DFT results

formula, symmetry, method, calculated electronic band gap [eV], measured
Pb(AsF6)2, "P-4m2, No. 115", HSE06, 7.32, -
C4H6N6O3, "C2/c, No. 15", HSE06, 3.45, -
C13H3BBr6F2N2S, "P-1, No. 2", HSE06, 1.89, -
CaCoSi4O10, "Ccce, No. 68", HSE06, 4.63, -
K2Ca2(CO3)3, "R3, No. 146", HSE06, 6.72, -
B3 BeTe, -, HSE06, 2.69, band gap = 2.8 eV
CdSO3-II, -, HSE06, 4.96, -
Sr2Pb(OH)8, "P2_1/c, No. 14", HSE06, 4.21, -
LaSbF8, "P2_1/m, No. 11", HSE06, 6.42, -
KYF4, "P3_1, No. 144", r2SCAN, 7.78, -
Cs3NbF6, "P-1, No. 2", HSE06, 2.38, -
KBe2GaF8, "C2/m, No. 12", HSE06, 8.62, -
Na4CuAuAs2, "C2/m, No. 12", HSE06, 1.08, -
AcInO2Se, "P2_1/m, No. 11", HSE06, 2.56, -
LaSc4Ga5, "P4/mmm, No. 123", r2SCAN, 0.00, -
Rb2AgCrSe4, "Fddd, No. 70", HSE06, 0.47, -
Hf5Ir6Zn, "Immm, No. 71", r2SCAN, 0.00, -
CsLiCeBr5, "C2/c, No. 15", HSE06, 4.81, -
olivine-type LiCdPO4, -, HSE06, 5.22, -
NiAlAm3S7, P63, HSE06, 1.40, -
CaPbCu2F8, I-4, HSE06, 4.12, -
Ni3Pd3S8, "R-3m, No. 166", HSE06, 0.00, -
Sr3Te2S, "P-3m1, No. 164", HSE06, 2.40, -
NiMn2Se4, "C2/m, No. 12", r2SCAN, 0.00, -